We ran RPBE on asymmetric coincidence-site-lattice GB in bcc W, Σ = 75, 52.2°, (3 -4 0)/(2 -11 10), with C interstitial (site 96 of 135, sorted from most to least stable with an ML potential, 0.66 solute atoms nm⁻²) (remark: not checked against measurements) and found that its impurity segregation energy from the most stable site in the tungsten bulk (negative if the impurity is bound) is -0.76 eV.